Calculated properties

| formula | case | method | total spin population on the B atoms [electrons] | total spin population on the N atoms [electrons] | total spin population on the Ti atoms [electrons] |
|---|---|---|---|---|---|
| c-boron nitride | titanium replacing boron, spin-1/2 center with net charge 0 and nearly D_2d geometry | r2SCAN on HSE06 geometries | 0.08 | 0.08 | 0.83 |